* V3CrAl2C2 in #156: DFT (LDA) (remark: doubtful: it includes the strain energy of another functional's geometry) formation enthalpy -0.47 eV/atom
* Rh2Pt4In7Sn in Pm, -0.8% uniaxial strain along [100]: DFT (PBEsol) cell volume per atom 20.5 Å3/atom
* Ta4Pd3Pt in Fmm2: EAM (force field) (remark: doubtful: it relaxed to a cell whose proportions differ from the given one's by over 8%) cell volume per atom 16.8 Å3/atom
* C6H6Se4 in #4, pressurized to 1.5 GPa: rVV10 calculated E_g 0.58 eV
* VAg5Zn4 in #123: r2SCAN+rVV10 density of states N(E) averaged over approximately E_F ± 0.2 eV 0.349 states/eV per atom, near-E_F spin polarization 8.56 %, maximum spin magnetic moment on a single atom 2.029 μ_B
* Ba2Pb4HfO8 in #139: SG4 calculated E_g 1.01 eV
* Y2TaCo2 in Immm, -3% biaxial strain in the (001) plane: SOGGA density of states N(E) averaged over approximately E_F ± 0.2 eV 0.929 states/eV per atom, strain energy per atom 26.36 meV/atom, average in-plane normal stress (+ tensile, − compressive) -7.906 GPa
* ordered Hf0.5Ti0.5Au in #12, uniaxially strained by +1.2% along [100]: hybrid DFT (HSE06) density of states N(E) averaged over approximately E_F ± 0.2 eV 0.315 states/eV per atom, near-E_F spin polarization -1.42 %, maximum spin magnetic moment on a single atom 1.305 μ_B